Calculated properties

Within vdW-DF2, CF on unpassivated, bare Ir(111) (non-dissociative adsorption, θ = 0.98 nm⁻²) is found to have a closest bonding distance of adsorbate C to surface Ir of 2.05 Å.